With PBEsol, we obtain for a neutral Ag_In center in Mg9AgIn2 (space group P4/mmm) (supercell size: 48 atoms, reference: pure elements) a formation energy of 0.13 eV.
Calculations on a neutral N_i center in Hf4GeC2Bi (space group P-6m2) (supercell size: 32 atoms, reference: pure elements) with r²SCAN (remark: doubtful) yield a formation energy of -0.72 eV.
With SOGGA, we obtain for a neutral V_Au center in Mg2AuIn (space group P4/mmm) (supercell size: 32 atoms, reference: pure elements) (remark: doubtful: it includes the strain energy of another functional's geometry) a formation energy of 1.16 eV.
With r2SCAN+rVV10+SOC, we obtain for a two-dimensional structure of HfSeTe (space group Pm) (1 layer thick) a density of states within about 0.2 eV of the Fermi level of 0.122 states/eV per atom.
With optPBE-vdW, we obtain for an Y_Ca center (18-fold site) in Ca3Mg7In4 (space group P-1) (1 out of 6) (remark: doubtful: it includes the strain energy of another functional's geometry) a substitution energy of 0.02 eV.
Calculations on the (110) surface of HfMnIrRh (space group F-43m) (6.6 Å slab) with HSE06 (remark: doubtful) yield a spin polarisation near the Fermi level of -41.87 %.
Calculations on a neutral V_K center in K2MnSe2 (space group Ibam) (supercell of 30 atoms) with PBEsol+DMFT (remark: not the ground state) yield a largest lasting moment of a d shell in the paramagnet of 4.713 μB and a largest instantaneous moment of a d shell of 4.744 μB.
With HSE06, we obtain for a Bi_Se center (site 4 of 4) in MgCd2SSe2 (space group Cm) (1 out of 12) (remark: doubtful: it includes the strain energy of another functional's geometry) a substitution energy of 3.40 eV.